Simulation summary

hexagonal sodium selenide (Na2Se) [P63/mmc, #194], (10-10) facet | r2SCAN meta-GGA (remark: perhaps lowered by a distortion) | surface energy per unit area 0.31 J/m²
monoclinic CaLa2CoO6 [P21/c, #14] | r2SCAN+rVV10 | atomic volume 12.7 Å3/atom